Calculated properties

SrNiCu2Ga4 [R-3m], (10-10) surface, 4.7 Å film | DFT-HSE06 | calculated band gap E_g 0.0 eV
(110)-oriented VRhNiZn surface [#99], t_film = 7.7 Å | DFT-PBEsol | calculated band gap E_g 0.0 eV
(001)-oriented Cr2ZrS4 surface [#12], t_film = 5.4 Å | PBEsol+DMFT | calculated band gap E_g 0.0 eV
CaCuBi, film with its surfaces parallel to the (110) planes, thickness ≈ 9 Å, Sr substituted for the outermost Ca | DFT-r2SCAN (remark: doubtful: the gap is so narrow that the bands may be crossed or inverted) | calculated band gap E_g 0.1 eV
Ca2IrRhZn4 [#38] | DFT-HSE06 | calculated band gap E_g 0.0 eV
NaLi4NBr2 [R-3m], (11-20) surface, 3.8 Å film | MGGAC | calculated band gap E_g 2.0 eV
(110)-oriented orthorhombic BaVS3 surface, t_film = 23.0 Å | DFT-HSE06 (remark: doubtful) | calculated band gap E_g 0.5 eV
Ba6NiAu [P-31c], (10-10) surface, 13.3 Å film | MS1 | calculated band gap E_g 0.0 eV
MgAl2GeN4 [#38] | DFT-HSE06 | calculated band gap E_g 2.3 eV
FrCsH2O2 [#8] | DFT-HSE06 | calculated band gap E_g 4.7 eV
TiPtAu, (001) film, about 8 Å thick (on the ordered crystal's own axes) | DFT-r2SCAN | calculated band gap E_g 0.0 eV
(100)-oriented BaGaAl surface [#129], t_film = 4.4 Å | optB88-vdW | calculated band gap E_g 0.2 eV
NiAgZn4, (100) film, about 13 Å thick ({001} on the underlying tetragonal axes), with Li for the outermost Zn | DFT-HSE06 | calculated band gap E_g 0.0 eV
(100)-oriented beta-MoB surface [#63], t_film = 6.3 Å | vdW-DF3-opt2 | calculated band gap E_g 0.0 eV [observed: bulk MoB (β, Cmcm): band gap 0 eV (metallic, no gap)]
ZrIn2Al [I4/mmm] | DFT-HSE06 | calculated band gap E_g 0.0 eV
(110)-oriented Tl4InBr5 surface [#87], t_film = 22.0 Å | DFT-HSE06 | calculated band gap E_g 2.7 eV
Ba3SrSeTe3 [#38] | DFT-PBEsol | calculated band gap E_g 1.5 eV
MgZn2Se3 [#119] | DFT-HSE06 | calculated band gap E_g 2.7 eV
(100)-oriented MgGa2Al2 surface [#139], t_film = 4.1 Å | r2SCAN+SOC | calculated band gap E_g 0.0 eV
(110)-oriented Lu4Hf3O12 surface [#2], t_film = 7.8 Å | HSE12s | calculated band gap E_g 5.4 eV
Au2AgAl [#123] | HISS | calculated band gap E_g 0.0 eV
CdZn4Se3Te2 [Imm2], (010) surface, 6.3 Å film | N12-SX | calculated band gap E_g 2.1 eV
Mg6Y2Zr [P6/mmm], (11-20) surface, 8.9 Å film | DFT-HSE06 | calculated band gap E_g 0.0 eV
(101)-oriented CuInSn surface [#131], t_film = 14.6 Å | HSE12 | calculated band gap E_g 0.0 eV